DFT results

YTaB4 in P6/mmm by a learned potential, quasi-harmonic to first order, on a structure that the potential relaxed and DFT didn't → average linear thermal expansion coefficient at 300 K (machine-learning potential) 5.5 10⁻⁶/K, mean αL (ML potential, 300–1000 K) 7.2 10⁻⁶/K, average Grüneisen parameter at 300 K from a machine-learning potential 1.41, αV KT (300 K, ML potential) 3.75 MPa/K, a-axis CTE at 300 K (MLIP) 4.6 10⁻⁶/K, b-axis CTE at 300 K (ML potential) 4.6 10⁻⁶/K
W7Mo24Pt in No. 225 by a learned potential, quasi-harmonic to first order, on a structure that the potential relaxed and DFT didn't → average linear thermal expansion coefficient at 300 K (machine-learning potential) 5.0 10⁻⁶/K, mean αL (ML potential, 300–1000 K) 5.3 10⁻⁶/K, average Grüneisen parameter at 300 K from a machine-learning potential 1.68, αV KT (300 K, ML potential) 4.16 MPa/K, a-axis CTE at 300 K (MLIP) 5.0 10⁻⁶/K, b-axis CTE at 300 K (ML potential) 5.0 10⁻⁶/K
TiIrGe in No. 62 by a learned potential, quasi-harmonic to first order, on a structure that the potential relaxed and DFT didn't → average linear thermal expansion coefficient at 300 K (machine-learning potential) 7.8 10⁻⁶/K, mean αL (ML potential, 300–1000 K) 8.2 10⁻⁶/K, average Grüneisen parameter at 300 K from a machine-learning potential 1.83, αV KT (300 K, ML potential) 4.66 MPa/K, a-axis CTE at 300 K (MLIP) 4.9 10⁻⁶/K, b-axis CTE at 300 K (ML potential) 6.4 10⁻⁶/K
ordered TiGe0.75Si0.25 in No. 11 by a learned potential, quasi-harmonic to first order, on a structure that the potential relaxed and DFT didn't → average linear thermal expansion coefficient at 300 K (machine-learning potential) 9.5 10⁻⁶/K, mean αL (ML potential, 300–1000 K) 10.3 10⁻⁶/K, average Grüneisen parameter at 300 K from a machine-learning potential 1.60, αV KT (300 K, ML potential) 3.79 MPa/K
Ag2HfTe3 in No. 12 by a learned potential, quasi-harmonic to first order, on a structure that the potential relaxed and DFT didn't → average linear thermal expansion coefficient at 300 K (machine-learning potential) 14.2 10⁻⁶/K, mean αL (ML potential, 300–1000 K) 14.4 10⁻⁶/K, average Grüneisen parameter at 300 K from a machine-learning potential 1.19, αV KT (300 K, ML potential) 1.77 MPa/K
hexagonal Ti5Si3 by a learned potential, quasi-harmonic to first order, on a structure that the potential relaxed and DFT didn't → average linear thermal expansion coefficient at 300 K (machine-learning potential) 8.0 10⁻⁶/K, mean αL (ML potential, 300–1000 K) 8.8 10⁻⁶/K, average Grüneisen parameter at 300 K from a machine-learning potential 1.45, αV KT (300 K, ML potential) 3.38 MPa/K, a-axis CTE at 300 K (MLIP) 5.5 10⁻⁶/K, b-axis CTE at 300 K (ML potential) 5.5 10⁻⁶/K; vs expt.: linear thermal expansion coefficient 11 10⁻⁶/K (298 K), linear thermal expansion coefficient 7 10⁻⁶/K (hexagonal, in the basal plane, 298 to 1273 K)